DFT results

[DFT-PBEsol] LiNbO3-type magnesium metatitanate: E_form = -3.02 eV atom⁻¹; vs measured: MgTiO3 (geikielite, R-3): formation enthalpy = -375.8 kcal/mol